First-principles data

r2SCAN gives Sn(Al) in ScTiCu₄GaAl [P4/mmm, no. 123] (1/4 substitution) a density of states within about 0.4 eV of the Fermi level of 0.300 states/eV per atom.
PET-OMat-S (machine-learned potential) gives In(Ti) in δ′-Ti₂N (1/20 substitution) a substitution energy of 3.48 eV.
optPBE-vdW predicts that a (1 0 0)-oriented surface of Hf₂Ge [I4/mcm, no. 140] (13.1-Å-thick slab) has a density of states within about 0.2 eV of the Fermi level of 0.697 states/eV per atom.
optPBE-vdW gives a (1 0 0)-oriented surface of KAuSe [Cmcm, no. 63] (9.7-Å-thick slab) a calculated smallest direct gap of 1.572 eV.